DFT results

HSE06 run on cobalt distannide [I4/mcm, tetragonal] (remark: without LO-TO splitting) finished: top optical phonon = 235 cm-1
r2SCAN run on ordered HgS0.5Te0.5 [P-4m2, tetragonal], biaxial ε∥ = +2%, (001) plane (remark: without LO-TO splitting) finished: top optical phonon = 201 cm-1
HSE06 run on Mg3CdSTe3 [R3m, rhombohedral] (remark: without LO-TO splitting) finished: top optical phonon = 295 cm-1
MACE-MPA-0 (machine-learned potential) run on K3Ta2BiO9 [P-3m1, trigonal], biaxial ε∥ = +0.75%, (0001) plane (remark: without LO-TO splitting) finished: top optical phonon = 799 cm-1
LDA run on Ba2SrB2O6 [R-3m, rhombohedral] (remark: without LO-TO splitting) finished: top optical phonon = 1243 cm-1
HSE06 run on Mg2Rh3In [Cmmm, orthorhombic] (remark: without LO-TO splitting) finished: top optical phonon = 309 cm-1
PBEsol run on Zr2Ta2Pt [I4/mmm] (remark: without LO-TO splitting) finished: top optical phonon = 217 cm-1
r2SCAN run on ScAuZnAl [F-43m] (remark: without LO-TO splitting) finished: top optical phonon = 241 cm-1